Calculated properties

r²SCAN predicts that scheelite-type barium molybdate (#88) has an electron polaron level below the CBM of 1.95 eV, an energy gain on self-trapping of an excess electron of 0.88 eV and a depth of the self-trapped electron level on Mo of 1.95 eV.
r²SCAN gives ZrTi6Sn4 (#166) a largest atomic magnetic moment of 0.72 Bohr magnetons, a magnetic polarization J of 0.00 T, an unsigned degree of spin polarisation at EF of 0.00 % and an energy advantage of parallel spin alignment over the best alternative arrangement of -5 meV per magnetic atom.
r²SCAN gives W2Al (#164) a mass density of 14.10 g/cm³, a formation energy with respect to competing phases of 74 meV per atom, an atomisation energy per atom of 6.54 eV atom⁻¹ and a N(EF) of 0.49 per eV per atom.
r²SCAN gives M-samarium tantalate (remark: without LO-TO splitting) a top zone-centre optical mode of 812 cm-1.
r²SCAN predicts that Va_Ba× in K3BaPt8 (#160) (Ba-rich limit) has a formation energy of 4.30 eV.
r²SCAN+U gives Ni2CoV3(PO4)6 (#146) a mass density of 3.53 g/cm³ and a formation energy with respect to competing phases of 37 meV per atom.
r²SCAN gives BaAgO2 (#63) an atomic volume of 18.1 A^3/atom.
r²SCAN predicts that the (001) surface of DyNiSi2 (Cmcm) (no spin) has an E_vac − EF of 4.16 eV.
r²SCAN+rVV10 gives Rh3Pd2 (R-3m) a modulus of rigidity (G) of 105 GPa and an E-modulus of 276 GPa.
r²SCAN+rVV10 predicts that Li2HgSiSe4 (#121) has an enthalpy of formation of -0.83 eV atom⁻¹.
r²SCANh gives LaTiSbO6 (#149) an enthalpy of formation of -2.87 eV atom⁻¹.
r²SCAN gives a (0001)-oriented surface of ordered Zr0.25Ti0.75 (#194) a surface energy of 2.02 J/m2.
r²SCAN predicts that ordered Mg0.75Hg0.25Te (#121) has a magnetic moment of 0.00 μB per atom.
r²SCAN predicts that HfMoAl (#74) has an enthalpy of formation of -0.35 eV atom⁻¹.
r²SCAN gives UNiIr (Imma) a magnetic moment of 0.62 μB per atom.
PBEsol gives a (01-12)-oriented surface of V5Ga2C3 (#166) an E_vac − EF of 4.31 eV.